[r²SCAN] Ca3Se2S [Pm]: atomic volume = 29 A^3/atom
[PET-OMat-S (machine-learned potential)] MnAgGa2Te4 [I-42m, #121]: lowest zone-center optical phonon frequency (negative if imaginary) = 44.42 cm-1
[r²SCAN] CuIn2Bi [R3m, #160], (0001) plane strained biaxially by -1.2% (remark: doubtful): total energy per atom referenced to zero strain = 2.068 meV per atom
[MS-PBEl] CdCrRh4Ga2 [P4/mmm]: magnetic moment = 0.0 μB per atom